1. Fr2NiH4 in No. 139, under 3 GPa pressure: DFT-r2SCAN mean electron mass 0.44 electron masses
2. CaGaF5 in No. 71: DFT-r2SCAN mean electron mass 0.58 electron masses
3. anatase TiO2 in I41/amd, +3.38% shear strain between [001] and [100]: DFT-HSE06 mean electron mass 0.61 electron masses [measured: unstrained TiO2 (anatase, I41/amd): electron mass 1 m_e (smallest effective mass, slightly oxygen-deficient)]
4. CsB3S5 in No. 1, -3% axial strain in the [100] direction: DFT-r2SCAN mean electron mass 1.07 electron masses
5. brownmillerite Sr2In2O5 in Ima2, +1.6% biaxial strain in the (100) plane: DFT-PBEsol mean electron mass 0.29 electron masses
6. Mg4Zn2Se5Te in P3m1: DFT-r2SCAN mean electron mass 0.19 electron masses
7. ordered In0.125Al0.875As in No. 25: TASK (remark: doubtful) mean electron mass 0.33 electron masses
8. Cs2AuBi in No. 63, ε_biax = -3% in the (100) plane: GAM mean electron mass 0.19 electron masses
9. Y4Hf3Si3O18 in No. 8: DFT-HSE06 mean electron mass 1.24 electron masses
10. C6H4BrNO2 in No. 1, under 2 GPa pressure: r2SCAN+D3(BJ) mean electron mass 3.20 electron masses
11. C16H22N2O4S in No. 1, under 2 GPa pressure: HISS mean electron mass 0.93 electron masses
12. MgCd3Se2Te2 in Cmm2: DFT-PBEsol mean electron mass 0.09 electron masses
13. Ag4SiGeS6 in No. 8, under 8 GPa pressure: DFT (LDA) (remark: doubtful) mean electron mass 0.45 electron masses
14. Ca3Al3Ge2NbO14 in No. 150, with the lattice vectors of Ca3Al3Si2NbO14: DFT-PBEsol (remark: doubtful) mean electron mass 2.07 electron masses
15. C3I6 in No. 2, with the lattice vectors of C3Br6: HSE06+D3(BJ) mean electron mass 0.61 electron masses
16. ScAl3C3 in No. 194: SCAN+rVV10 (remark: doubtful: the gap is so narrow that the bands may be inverted) mean electron mass 0.37 electron masses